First-principles data

Formula, Symmetry, Case, Functional, Result
titanium aluminum silicide Ti2Al3Si, Pm, -, AM05, density of states N(E) averaged over approximately EF ± 0.4 eV 0.595 states/eV per atom
Ga2PSb, P3m1, -, BLYP, density of states N(E) averaged over approximately EF ± 0.4 eV 0.061 states/eV per atom
HfWS2Te2, P-6m2, -, PBE+D3(BJ), density of states N(E) averaged over approximately EF ± 0.4 eV 0.409 states/eV per atom
Au-Mg compound Au3Mg2, P-3m1, "neutral magnesium vacancy, 30 atoms per supercell", DFT (PBEsol), density of states N(E) averaged over approximately EF ± 0.4 eV 0.310 states/eV per atom
tantalum ruthenium boride Ta3Ru5B2, P4/mbm, "titanium-on-tantalum substitution (8-fold site), 1 out of 12", DFT (PBE), density of states N(E) averaged over approximately EF ± 0.4 eV 0.225 states/eV per atom
vanadium niobium carbide VNbC2, P-6m2, -, r2SCAN meta-GGA, density of states N(E) averaged over approximately EF ± 0.4 eV 0.518 states/eV per atom; DOS spin polarization near EF 11.67 %; largest local spin magnetic moment μ_spin 0.635 μB
titanium iron antimonide TiFeSb, F-43m, -, DFT (PBE), density of states N(E) averaged over approximately EF ± 0.4 eV 0.864 states/eV per atom; DOS spin polarization near EF -62.21 %; largest local spin magnetic moment μ_spin 1.385 μB
tin carbide SnC, Pnnm, "arsenic-on-tin substitution, As doping level: 25%", PBE+D3(BJ), density of states N(E) averaged over approximately EF ± 0.4 eV 0.251 states/eV per atom
silver arsenide Ag3As, P6_3cm, "neutral arsenic vacancy, 24 atoms per supercell", DFT-LDA, density of states N(E) averaged over approximately EF ± 0.4 eV 0.263 states/eV per atom
Mo3NbC2N2, P3m1, "phosphorus-on-carbon substitution (next to 6 Mo), 1 out of 8", r2SCAN meta-GGA, density of states N(E) averaged over approximately EF ± 0.4 eV 0.294 states/eV per atom
Sn2Si3CGe4, Imm2, -, optB86b-vdW, density of states N(E) averaged over approximately EF ± 0.4 eV 0.145 states/eV per atom
WSiC2, R3m, -, r2SCAN meta-GGA, density of states N(E) averaged over approximately EF ± 0.4 eV 0.378 states/eV per atom
Hf4Zr2C3N3, Cm, "B substituting for C (site 2 of 3), 8.33% B", r2SCAN meta-GGA, density of states N(E) averaged over approximately EF ± 0.4 eV 0.195 states/eV per atom
V3C2F, P-4m2, -, SCAN, density of states N(E) averaged over approximately EF ± 0.4 eV 0.557 states/eV per atom; DOS spin polarization near EF 13.16 %; largest local spin magnetic moment μ_spin 1.227 μB
In-Sn-Pb compound In4Sn3Pb, I-42m, "arsenic-on-lead substitution, 1 out of 4", DFT-LDA, density of states N(E) averaged over approximately EF ± 0.4 eV 0.516 states/eV per atom
platinum nickel silicide PtNi3Si4, Pm, -, DFT (PBEsol), density of states N(E) averaged over approximately EF ± 0.4 eV 0.283 states/eV per atom